Calculated properties

## LaMnGeO5 in P-1
r2SCAN+U and HSE06 results
electronic permittivity: 4.10
ionic permittivity: 9.71
refractive index: 2.02
birefringence: 0.184
reflectance below the gap: 0.115
electronic polarisability: 12.4 Å³ per formula unit

## ScNbO4 in C2/m, holes
r2SCAN with spin–orbit coupling results
remark: The holes are so heavy that they may hop rather than move in bands, which the calculation assumes
highest power factor over relaxation time (300 K): 16 ×10¹⁰ W/(m K² s)
highest power factor over relaxation time (600 K): 22 ×10¹⁰ W/(m K² s)
highest power factor over relaxation time (900 K): 26 ×10¹⁰ W/(m K² s)

## orthorhombic NaPd3Si2 in #44, hole transport
HSE06 with spin–orbit coupling results
Seebeck coefficient at 600 K (doping 1e+18 per cm³): -13 μV/K
Seebeck coefficient at 600 K (doping 1e+19 per cm³): -13 μV/K
Seebeck coefficient at 600 K (doping 1e+20 per cm³): -14 μV/K
Seebeck coefficient at 600 K (doping 1e+21 per cm³): -12 μV/K

## Co2MnSn in Fm-3m, at 600 K
r²SCAN results
cubic forces at classical thermal displacements percent of harmonic: 22
four phonon percent of heat carrying phonons scattering: 16
tunnelling percent of conductivity: 3

## tetragonal Al2SbAs in #115, hole transport
HSE06 with spin–orbit coupling results
Seebeck coefficient at 600 K (doping 1e+18 per cm³): 526 μV/K
Seebeck coefficient at 600 K (doping 1e+19 per cm³): 335 μV/K
Seebeck coefficient at 600 K (doping 1e+20 per cm³): 178 μV/K
Seebeck coefficient at 600 K (doping 1e+21 per cm³): 72 μV/K

## monoclinic BaSrGaGeN in #11, at a temperature of 300 K
r2SCAN+rVV10 results
lattice thermal conductivity (a): 2.5 W/(m K)
lattice thermal conductivity (b): 4.6 W/(m K)
lattice thermal conductivity (c): 2.2 W/(m K)

## monoclinic Cd2P3I in #15, conduction-band electrons
r2SCAN with spin–orbit coupling results
Seebeck coefficient at 900 K (doping 1e+18 per cm³): -571 μV/K
Seebeck coefficient at 900 K (doping 1e+19 per cm³): -375 μV/K
Seebeck coefficient at 900 K (doping 1e+20 per cm³): -200 μV/K
Seebeck coefficient at 900 K (doping 1e+21 per cm³): -104 μV/K

## BaSnSi3O9 in P-6c2, at 300 K
r²SCAN results
cubic forces at classical thermal displacements percent of harmonic: 13
four phonon percent of heat carrying phonons scattering: 7
tunnelling percent of conductivity: 11

## monoclinic Cs3LaY2S6 in #12
r2SCAN+rVV10 results
remark: without LO-TO splitting
top optical phonon: 267 cm-1

## hexagonal lithium peroxide in #187
r²SCAN results
strongest Raman line: 840 cm-1
strongest Raman line percent of area: 95
strongest Raman line efficiency: 800 ×10⁻⁹ per cm per sr
total Raman efficiency: 840 ×10⁻⁹ per cm per sr
mean electronic permittivity: 2.74

## cubic ZrOSe in #198
r²SCAN results
electronic permittivity: 8.21
ionic permittivity: 10.5
refractive index: 2.87
birefringence: 0.000
reflectance below the gap: 0.233
electronic polarisability: 8.42 Å³ per formula unit

## tetragonal CuInSiSe4 in #82
HSE06 results
electronic permittivity: 6.77
refractive index: 2.60
birefringence: 0.002
reflectance below the gap: 0.198
electronic polarisability: 27.1 Å³ per formula unit

## BaAlSiH in P3m1
r²SCAN results
vibrational free energy (50 K): 75 meV/atom
vibrational free energy (100 K): 73 meV/atom
vibrational free energy (200 K): 59 meV/atom
vibrational free energy (298 K): 38 meV/atom
vibrational free energy (600 K): -60 meV/atom
vibrational free energy (1000 K): -244 meV/atom

## rhombohedral calcium nitride chloride in #166, at a temperature of 300 K
r²SCAN results
frequency below which heat is carried (50%): 112 cm-1
frequency below which heat is carried (90%): 232 cm-1

## orthorhombic Ga5P3Se3 in #25, at a temperature of 600 K
r²SCAN results
frequency below which heat is carried in 100 nm grains (50%): 67 cm-1
frequency below which heat is carried in 100 nm grains (90%): 138 cm-1

## SrAgO2 in C2/m, at 600 K
r²SCAN results
median free path (heat carriers): 7.5 nm
median speed (heat carriers): 2.0 km/s
median lifetime (heat carriers): 4.5 ps

## tetragonal Sr2Fe2OS2F2 in #139
r²SCAN results
rms displacement at 298 K (Sr, c): 0.097 Å
rms displacement at 298 K (Sr, perpendicular to c): 0.086 Å
rms displacement at 298 K (Fe, c): 0.115 Å
rms displacement at 298 K (Fe, perpendicular to c): 0.092 Å
rms displacement at 298 K (O, c): 0.159 Å
rms displacement at 298 K (O, perpendicular to c): 0.075 Å

## Bi2Ge3Se6 in R3m
r2SCAN with spin–orbit coupling results
remark: The undoped crystal's own electrons and holes change the coefficient by 10 μV/K or more up to 10²⁰ per cm³ at 300 K, up to 10²¹ at 600 K and up to 10²¹ at 900 K, and the second set's often at heavier doping and lower temperature too. Those values, of which some even have their sign reversed, hang on the overlap, and on giving electrons and holes the same relaxation time. r2SCAN can close a real gap. HSE06 gives these bands no gap
undoped carriers of each sign (300 K): 3.2e+20 per cm³
undoped carriers of each sign (600 K): 3.8e+20 per cm³
undoped carriers of each sign (900 K): 4.6e+20 per cm³

## KSCN in Pbcm
r²SCAN results
static permittivity: 6
measured: static permittivity 7.9 (298 K, at 2 MHz)

## monoclinic barium metaniobate in #12, at a temperature of 300 K
r²SCAN results
lattice thermal conductivity (a): 3.1 W/(m K)
lattice thermal conductivity (b): 5.1 W/(m K)
lattice thermal conductivity (c): 2.2 W/(m K)

## rhombohedral ZnNiF6 in #148
r2SCAN+U results
energy of formation: -2.0 eV/atom

## K2Bi8Se13 in C2/m
r2SCAN+rVV10 results
remark: without LO-TO splitting
top optical phonon: 195 cm-1

## orthorhombic LiMnP3O9 in #19
r2SCAN+U and HSE06 results
remark: signs depend on the cell's orientation
piezoelectric stress coefficient (e14): 0.07 C/m²
piezoelectric stress coefficient (e25): 0.03 C/m²
piezoelectric stress coefficient (e36): 0.10 C/m²

## triclinic SrCaFe(PO4)2 in #2, at a temperature of 600 K
r2SCAN+U results
lattice thermal conductivity: 1.4 W/(m K)
isotopically pure lattice thermal conductivity: 1.4 W/(m K)
lattice thermal conductivity in 100 nm grains: 1.3 W/(m K)
lattice thermal diffusivity: 0.47 mm²/s
isochoric heat capacity: 2.88 MJ/(m³ K)
heat capacity weighted anharmonic linewidth percent of frequency: 6.1